* Rh₄Zn₃Bi (space group #139): DFT (r2SCAN) volume 14.6 Å³ per atom
* ordered InAs₀.₅Sb₀.₅ (space group #31): hybrid DFT (HSE06) (remark: doubtful: it includes the strain energy of another functional's geometry) energy relative to the Pmc21 order 4.173 meV/atom